DFT results

* CdZn2S2Se (No. 21), +0.5% biaxial strain in the (001) plane: DFT-PBEsol E_strain 0.330 meV atom⁻¹, ⟨σ∥⟩ (tension positive) 0.534 GPa
* ilmenite-type LiNbO3 (R-3), -2% biaxial strain in the (11-20) plane: DFT-r2SCAN E_strain 4.636 meV atom⁻¹, ⟨σ∥⟩ (tension positive) -3.450 GPa
* InGa3P3Sb (No. 156), -1.6% biaxial strain in the (11-20) plane: DFT-PBEsol E_strain 4.835 meV atom⁻¹, ⟨σ∥⟩ (tension positive) -2.142 GPa
* ceria (ceric oxide), -0.75% uniaxial strain along [001]: revTPSS E_strain 0.797 meV atom⁻¹, σ_uniaxial (tensile > 0) -2.280 GPa
* PbCdSn2Se4 (No. 12), +3% biaxial strain in the (010) plane, other dimensions held: DFT-PBEsol E_strain 16.90 meV atom⁻¹, ⟨σ∥⟩ (tension positive) 3.201 GPa
* MgZn2S2Se (P3m1), +0.5% biaxial strain in the (0001) plane: PET-OMat-S (machine-learned potential) E_strain 0.409 meV atom⁻¹, ⟨σ∥⟩ (tension positive) 0.581 GPa
* Ga3AlPAs3 (No. 25), +1.5% biaxial strain in the (001) plane: DFT-r2SCAN E_strain 3.889 meV atom⁻¹, ⟨σ∥⟩ (tension positive) 1.841 GPa
* sodium yttrium oxide (NaYO2) (No. 194), +2% uniaxial strain along [11-20]: DFT (LDA) E_strain 3.385 meV atom⁻¹, σ_uniaxial (tensile > 0) 4.192 GPa
* B3N2P (No. 119), +3% uniaxial strain along [100]: DFT-PBEsol E_strain 11.31 meV atom⁻¹, σ_uniaxial (tensile > 0) 15.73 GPa
* ordered AgTe0.25S1.75 (No. 1), +3.6% biaxial strain in the (001) plane, other dimensions held: DFT-r2SCAN E_strain 13.08 meV atom⁻¹, ⟨σ∥⟩ (tension positive) 2.235 GPa
* In3Al3NP5 (No. 156), +1.5% uniaxial strain along [1-100]: r2SCAN+D4 E_strain 1.635 meV atom⁻¹, σ_uniaxial (tensile > 0) 1.708 GPa
* magnesium monoxide (MgO) (No. 225), +1.2% biaxial strain in the (110) plane: DFT-r2SCAN E_strain 2.970 meV atom⁻¹, ⟨σ∥⟩ (tension positive) 4.740 GPa
* ecandrewsite (zinc metatitanate), +2.25% uniaxial strain along [0001]: DFT-PBEsol E_strain 3.311 meV atom⁻¹, σ_uniaxial (tensile > 0) 4.626 GPa
* Au2InAlS2Se2 (No. 5), -1% biaxial strain in the (010) plane: SevenNet-l3i5 (machine-learned potential) E_strain 1.010 meV atom⁻¹, ⟨σ∥⟩ (tension positive) -0.638 GPa
* SrPtO3 (No. 74), +1% biaxial strain in the (100) plane: DFT-r2SCAN E_strain 2.500 meV atom⁻¹, ⟨σ∥⟩ (tension positive) 3.166 GPa
* CsRbLi2I4 (No. 44), -1% biaxial strain in the (100) plane: DFT-PBEsol E_strain 0.572 meV atom⁻¹, ⟨σ∥⟩ (tension positive) -0.233 GPa
* Sr2ScO3Cl (No. 129), +3% uniaxial strain along [110], other dimensions held: DFT-r2SCAN E_strain 8.361 meV atom⁻¹, σ_uniaxial (tensile > 0) 5.160 GPa
* ordered Hg0.75Zn0.25Se (No. 160), +2% biaxial strain in the (11-20) plane: r2SCAN+D4 E_strain 5.588 meV atom⁻¹, ⟨σ∥⟩ (tension positive) 1.633 GPa
* ScInAl2N4 (No. 12), +1% biaxial strain in the (001) plane: DFT-PBEsol E_strain 2.507 meV atom⁻¹, ⟨σ∥⟩ (tension positive) 4.149 GPa
* AgAu2TeSe3I (No. 8), +3% uniaxial strain along [001]: DFT-r2SCAN E_strain 0.509 meV atom⁻¹, σ_uniaxial (tensile > 0) 0.211 GPa
* BaB2PbO6 (R-3), +3% biaxial strain in the (10-10) plane, other dimensions held: MACE-MPA-0 (machine-learned potential) E_strain 13.41 meV atom⁻¹, ⟨σ∥⟩ (tension positive) 4.629 GPa
* K2AgSbO4 (No. 82), +2% biaxial strain in the (001) plane, other dimensions held: vdW-DF3-opt2 E_strain 4.328 meV atom⁻¹, ⟨σ∥⟩ (tension positive) 2.076 GPa
* Mg2Sn2P3As (C2), +2.25% biaxial strain in the (001) plane, other dimensions held: DFT-r2SCAN E_strain 10.79 meV atom⁻¹, ⟨σ∥⟩ (tension positive) 2.865 GPa
* KBrCl2 (No. 166), +1.5% shear strain between [1-100] and [0001]: DFT-PBEsol E_strain 0.008 meV atom⁻¹, stress in shear 0.004 GPa